Computed values

formula  space group  system  method  calculated min. direct gap [eV]
magnesium beryllium zinc telluride MgBeZn2Te4  P3m1  (11-20) facet, 8.5 Å thick film  HISS  3.537
In2TeS4  I4/m  -  WC  1.568
Hg3ZnSe4  I-42m  -  N12-SX  0.293
cesium silver bromide CsAgBr2  -  (100) thin film, ≈10 Å thick, Ag → Cu substitution at the outermost Ag sites  HSEsol  3.576
RhSbSe4  C2/m  2D form, 4 monolayers  HISS+SOC  1.484
CsRbTe3  Cmc21  (110) surface, 13.7 Å film  TASK  1.497
cobalt phosphoselenide  P21/c  (100) facet, 5.5 Å thick film  HSE06  0.834
SrHOI  Pnma  -  HSE12+SOC  4.988
CdHfF6  Fm-3m  (001) surface, 4.2 Å film  HSE06  6.352
magnesium beryllium selenide MgBeSe2  I-42d  (110) facet, 4.0 Å thick film  HSE06  4.383
SrMgZn2F8  Cmmm  -  HSEsol  7.158
scandium indium nitride ScIn4N5  Cm  -  HSE06  1.438